Computed values

Calculations on the elementary step H2O2* → OOH* + H* on PF3-covered Rh(111) with 3.0 preadsorbed PF3 per nm² (1.01 nm² surface supercell) with r2SCAN+rVV10//rev-vdW-DF2 (remark: the same calculation in rev-vdW-DF2 missed its lab check on clean surfaces' barriers; any barrier to entering the layer is left out; only an estimate, as no saddle converged; the slab's lower magnetic state isn't used; further bonds break past the saddle) yield an Ea,app (from the gas-phase reactant) of -0.41 eV.
With DFT (PBEsol), we obtain for the band of the symmetric C-H stretch of CH3 bonded to O (3 modes per cell) at the reacting site before the step O-Hf(OMe)3* + H2O → O-Hf(OH)(OMe)2* + MeOH (earlier: Hf(OMe)4 monomer binds at O-H and loses OMe as MeOH) on (101) surface of α-cristobalite SiO2 with 4.9 Q³ silanols/nm² (1.6 nm² supercell) (remark: not checked against measurements; rough, from few k-points) an infrared intensity per cell, sum of the two in-plane polarizations of 140 km/mol.
With LAK on r2SCAN geometries, we obtain for an O atom (bonded to 2 In and 2 Ga; to 1 In and 2 Ga without the defect; 3.46 Å from the defect) at interstitial H (charge -1; as a hydroxyl; nearest metals Ga at 2.4 Å, Ga at 2.4 Å, Ga at 2.5 Å, In at 2.6 Å and Ga at 3.1 Å) in amorphous In-Ga oxide (In:Ga = 1:2) (remark: such values missed their lab check; a learned potential made the glass; metals trap two of the electrons, and in HSE06 such forms are almost never as stable as charge +1; includes a lasting rearrangement of the glass) a ¹⁷O quadrupolar coupling constant C_Q of 3.03 MHz.
Calculations on the reactant complex of the gas-phase abstraction GeCl2 + SiCl3 → GeCl + SiCl4 (doublet) with ωB97X-D3(BJ) yield a molar entropy at 298 K and 1 bar referenced to the isolated reactants of -164.1 J/(mol K), an additional inter-reactant Ge–Si bond distance of 2.39 Å, a MBO of the extra Ge–Si bond between the two reactants of 0.86, a net Hirshfeld charge on the first reactant moiety of -0.03 e and a net spin population (α − β) on the first reactant moiety of 0.81.
Calculations on the recoil ejection of N from the surface of bare β-Mo2N(001) (kick along the outward normal to the N atom, which has 5 N-Mo bonds to the surface and is outermost, 1.44 nm² cell at 0 K) with PBEsol on r2SCAN geometries (remark: not checked against measurements) yield a rigid dissociation energy for loss of neutral N (no atoms relaxed) of 9.17 eV.
With PBE0-D3(BJ)//ωB97X-D3(BJ), we obtain for gas-phase ligand exchange between RhF6 and BCl3 to form RhClF5 and BCl2F (remark: not checked against measurements) a ΔH‡(298 K) from separated reactants on the quartet surface of -47.9 kJ mol⁻¹.
With PBEsol ΔSCF on r2SCAN+rVV10 geometries, we obtain for an In atom (in CH3In; bonded to C, and to 2 N of the surface) of reacted InMe3 (split into CH3In (on N) and 2 × CH3 (on Si)) on bare β-Si3N4(10-10) (coverage 0.76 per nm²) (remark: its lab check passed, but had no case like this; its calibration, in a metal, may not carry over; other products may be lower) a binding energy Eb of the indium 3d5/2 level with respect to the vacuum level of the surface without adsorbates (calibrated to one measured line) of 451.36 eV.
Calculations on an ordered monolayer of the phosphonic acid C4H11O3P (R-PO(OH)2 → RPO3H* + ½ H2, R = butyl) on (10-10) face of bare ruthenium with rev-vdW-DF2 (remark: not checked against measurements; a small difference, which magnifies errors) yield an energy change per molecule added on taking the packing density from 3.49 to 4.36 per nm² (negative if energy is released) of -2.9 eV.